First-principles data

According to r2SCAN, a (111) slab of YAuO3 in Pbcm, No. 57 has a surface energy γ of 1.04 J/m².
At the r2SCAN level, a (10-12) slab of GaTi4N3 in P63/mmc, No. 194 shows a surface energy γ of 2.10 J/m².
According to r2SCAN, a (001) slab of CuHg2AlS4 in I-42m, No. 121 has a surface energy γ of 0.31 J/m².
According to r2SCAN, a (10-1) slab of K3SbO4 in P2/c, No. 13 has a surface energy γ of 0.33 J/m².
According to r2SCAN, a (101) slab of Y2Zr2N3 in C2/m, No. 12 has a surface energy γ of 1.54 J/m².
At the r2SCAN level, a (20-1) slab of AgZnGaS3 in Cm, No. 8 shows a surface energy γ of 0.51 J/m².
At the r2SCAN level, a (21-31) slab of Hf in P6/mmm, No. 191 shows a surface energy γ of 2.15 J/m².
At the r2SCAN level, a (121) slab of Al5Sb3Te3 in Pmm2, No. 25 shows a surface energy γ of 0.56 J/m².
According to r2SCAN, a (11-21) slab of TmIrSn in P-62m, No. 189 has a surface energy γ of 1.29 J/m².
According to r2SCAN, a (010) slab of GaSb3O6 in Cmc21, No. 36 has a surface energy γ of 0.10 J/m².
According to r2SCAN, a (01-1) slab of MgS2O7 in P-1, No. 2 has a surface energy γ of 0.26 J/m².
According to r2SCAN, a (101) slab of CaSi6N8 in Imm2, No. 44 has a surface energy γ of 2.20 J/m².